First-principles data

crystal & case & functional & ²⁷Al nuclear quadrupole coupling constant (NQCC) [MHz] & EFG asymmetry parameter η & local spin population from Voronoi analysis [electrons] & site-projected net spin of s character (PAW sphere) [electrons] & PAW-sphere p spin population of the atom [electrons] & d-orbital spin population in the atom's PAW sphere [electrons] \\
\hline
sapphire (alumina) & carbon-nitrogen pair (C_O–N_O), charge 0, spin 1/2, about C1 symmetry, nucleus: Al with 5 O at 1.86 to 2.02 Å and 1 C at 1.94 Å, 1.94 Å from the atom with the most spin & HSE06 & -13.2 & 0.31 & 0.005 & -0.003 & -0.002 & 0.003 \\